First-principles data

[HSE06 on r²SCAN geometries] amorphous oxide with a metal composition of In:Ga:Zn = 1:4:1, O atom (bonded to 1 In and 3 Ga at 1.95 to 2.30 Å), non-defective cell, melt-quench realization 5 (remark: such values missed their lab check; a learned potential made the glass): C_Q (e²qQ/h) of ¹⁷O = 2.22 MHz
[HSE06 on r²SCAN geometries] amorphous ternary oxide containing indium and gallium in a mole ratio of 1 to 5, O atom (bonded to 3 Ga; 3.23 Å from the defect) at an O vacancy holding one H (charge -1; as H on metal; the missing O was bonded to 3 Ga; nearest metals Ga at 1.4 Å, Ga at 1.9 Å, Ga at 2.0 Å, Ga at 3.2 Å and Ga at 3.5 Å) (remark: such values missed their lab check; a learned potential made the glass; metals trap two of the electrons, and in HSE06 such forms are almost never as stable as charge +1): C_Q (e²qQ/h) of ¹⁷O = 4.76 MHz